First-principles data

Calculations on a primary knock-on nitrogen atom in disilicon dinitride oxide (Si2N2O) (sinoite phase, lattice parameters c < b < a, knock-on atom bound to 3 Si, supercell of 200 atoms at 0 K, launched in the [0.71 -0.33 1] direction, 32° from head-on toward a bonded neighbour, Si atom 1.4 Å ahead and 0.9 Å off the launch line) with r2SCAN molecular dynamics (remark: this method missed its lab check in oxides) yield a threshold displacement energy for any permanent damage of 28.4 eV and a displacement threshold Td for generating any Frenkel pair of 28.4 eV.